Calculated properties

compound; symmetry; system; functional; remark; result
w-AlN; -; calcium-vacancy pair (Ca_Al–V_Al), spin-polarized, total moment 2 μB at charge state +2 and 1 μB at charge state +1; hybrid DFT (HSE06); the same atoms are lower as another defect; "ε(2+/+) − E_v 0.70 eV; E_c − ε(2+/+) 4.89 eV"
monoclinic ZrO2; P21/c; Ir on Zr's site, net spin 1 μB at charge 0 and 0 μB at charge -1; hybrid DFT (HSE06); -; "ε(0/−) − E_v 2.60 eV; E_c − ε(0/−) 2.69 eV"
InAl3As4; #215; indium-site carbon (C_In), chemically ordered alloy; hybrid DFT (HSE06); this method missed its lab check; "ε(+/0) − E_v 1.43 eV; E_c − ε(+/0) 0.73 eV; ε(0/−) − E_v 1.76 eV; E_c − ε(0/−) 0.40 eV"
InAl3P4; P-43m; Hf on In's site, an ordered alloy; DD-RSH-CAM; "spin-orbit coupling matters here, and is left out; less sure for a partly filled d or f shell; this method missed its lab check"; "ε(+/0) − E_v 2.08 eV; E_c − ε(+/0) 0.47 eV"
corundum (Al2O3); -; germanium-hafnium pair (Ge_Al–Hf_Al), ground-state configuration in each charge state; hybrid DFT (HSE06); not checked against measurements; "ε(−/2−) − E_v 6.87 eV; pressure dependence of the (-1/-2) level above E_V, d(E_T − E_V)/dP 32 meV/GPa; d(E_C − E_T)/dp, -1/-2 level 19 meV/GPa"
β-Ga2O3; #12; calcium-vacancy pair (Ca_Ga–V_O), CN(O site) = 3 Ga at 1.91 Å on average, CN(Ga site) = 6 O at 2.00 Å on average, total moment 1 μ_B in the 0 charge state and 0 μ_B in the -1 charge state, using the metastable structure of the -1 charge state; DFT (r2SCAN); "one charge is never the lowest (negative U); this method missed its lab check"; "ε(0/−) − E_v 2.31 eV; E_c − ε(0/−) 0.71 eV"
hafnon (HfSiO4); -; oxygen-site fluorine (F_O), spin-polarized, total moment 1 μB at charge state 0 and 0 μB at charge state -1; DFT (r2SCAN); "one charge is never the lowest (negative U); this method missed its lab check"; "ε(0/−) − E_v 3.99 eV; E_c − ε(0/−) 2.01 eV"
β-Si3N4; -; carbon-hafnium pair (C_Si–Hf_Si), ground-state configuration in each charge state; hybrid DFT (HSE06); "its two charges lie on unlike sites or axes; not checked against measurements"; "ε(+/0) − E_v 0.70 eV; pressure dependence of the (+1/0) level above E_V, d(E_T − E_V)/dP -12 meV/GPa; d(E_C − E_T)/dp, +1/0 level 26 meV/GPa"
InGaZnO4; P2/m; Al on Zn's site next to Li on Zn's site, with its cations ordered, net spin 1 μB at charge +1 and 0 μB at charge 0; hybrid DFT (HSE06); -; "ε(+/0) − E_v 0.24 eV; E_c − ε(+/0) 2.78 eV"
Aurivillius-phase SrBi2Ta2O9; Cmc21; interstitial Pd; r2SCAN with HSE06 band edges; "a lower state may be missing; less sure for a partly filled d or f shell; a charge may not be stable; the host's gap is unsure"; "ε(4+/3+) − E_v 1.15 eV; E_c − ε(4+/3+) 2.62 eV; ε(3+/2+) − E_v 1.25 eV; E_c − ε(3+/2+) 2.52 eV; ε(2+/+) − E_v 2.44 eV; E_c − ε(2+/+) 1.32 eV"
α-quartz SiO2; P3221; P on Si's site next to interstitial O, net spin 1 μB at charge 0 and 0 μB at charge -1, in a metastable form at charge 0; hybrid DFT (HSE06); -; "ε(0/−) − E_v 2.84 eV; E_c − ε(0/−) 4.98 eV"
O on N's site beside O on N's site in free-standing monolayer h-BN; -; -; rev-vdW-DF2; such values missed their lab check; "ε(2+/+) − E_v 0.21 eV; ε(+2/+1) − E_vac -5.77 eV; ε(+/0) − E_v 1.54 eV; ε(+1/0) − E_vac -4.43 eV; ε(0/−) − E_v 4.56 eV; ε(0/-1) − E_vac -1.42 eV"